Calculated properties

Q: What does PBEsol ΔSCF on r2SCAN+rVV10 geometries give for a surface Ni atom (bonded to 4 Si, and to Hf of the adsorbate; 0.1 Å below the adsorbate-free surface's top heavy atom) beside intact adsorbed Hf(NMe2)4 on bare NiSi (010) substrate (Pnma axes, b < a, c) (coverage 0.44 × 10¹⁴ cm⁻²) (remark: its lab check passed, but had no case like this; the thin slab distorts; the surface is metastable, as it has a lower form; partly dissociated, with a bond stretched by over 18%; its calibration, in a metal, may not carry over)?
A: The Ni 2p3/2 BE (vs. EF, one-point calibration to experiment) is 853.03 eV.

Task: estimate the PBEsol ΔSCF on r2SCAN+rVV10 geometries result for a Ni atom (in a molecule with no bond to the surface; bonded to 4 O) of intact adsorbed Ni(acac)2 on α-cristobalite SiO₂(101) surface with 4.9 single silanol groups per nm² (coverage 0.61 × 10¹⁴ cm⁻²) (remark: its lab check passed, but had no case like this; its calibration, in a metal, may not carry over; functionals disagree widely; less sure for a transition metal in a compound).
Answer: Ni 2p3/2 binding energy (referenced to the vacuum level of the adsorbate-free surface, calibrated to one measured line) 860.15 eV